formula; symmetry; case; theory; remark; result
amorphous InGaZnO4 (cooled at 270 K/ps); -; "Ga atom (with a share of the trapped electrons; neighbours O at 1.87, 1.91 and 1.91 Å; nearest metal In at 2.88 Å; 1.59 Å from the defect) at an O vacancy (charge 0; the missing O was bonded to 2 In, 1 Ga and 1 Zn; nearest metals Ga at 1.6 Å, In at 1.9 Å, Zn at 2.0 Å, In at 2.3 Å and In at 3.6 Å)"; r2SCAN ΔSCF; "not checked against measurements; a learned potential made the glass"; core-level Ga 2p binding-energy shift (relative to its element's mean in the defect-free film) -0.58 eV
β-gallium sesquioxide; C2/m, No. 12; Hᵢ-Oᵢ associate, charge +1, on the O site with 3 Ga at 1.84 to 1.94 Å, atom: Ga with 4 O at 1.81 to 1.95 Å, 2.2 Å from the defect; HSE06 ΔSCF on r2SCAN geometries; such values missed their lab check, which had only other elements; "core-level Ga 2p binding-energy shift (relative to the same site in the perfect crystal) 0.76 eV; core-level Ga 2p binding-energy shift (relative to the mean over Ga's sites in the perfect crystal) 0.80 eV"